Calculated properties

NdLiTe$_{5}$Se (P2$_{1}$/m, #11); vdW-DF3-opt2; crystallographic density D$_{x}$ 6.16 g/cm3; energy above the convex hull of competing phases 66 meV atom⁻¹; D(E$_{F}$) 0.31 per eV per atom